Simulation summary

Compound  Space group  System  Functional  Remark  Result
TaNb2W2Mo  Amm2  -  PBEsol  -  average DOS within approximately ±0.4 eV of the Fermi level 0.690 states/eV per atom
cubic NbIr3  Pm-3m  Ta incorporated on the Ir sublattice (Ta_{Ir}), site fraction 1/24  PBEsol  -  average DOS within approximately ±0.4 eV of the Fermi level 0.470 states/eV per atom
rhombohedral MnNiSe3  R-3  -  mBEEF  not the ground state  average DOS within approximately ±0.4 eV of the Fermi level 0.507 states/eV per atom; spin polarization around the Fermi energy 17.80 %; highest spin moment of any atom 3.663 μ_B
Ru  R-3m  neutral Ru vacancy (site 2 of 2), 36-atom cell  r2SCAN+D3(BJ)-ATM+SOC  -  average DOS within approximately ±0.4 eV of the Fermi level 0.897 states/eV per atom